I8LiV3 (R-3m, #166) by DFT-HSE06 → sizes of the largest moments within atomic spheres (V) 2.79 μB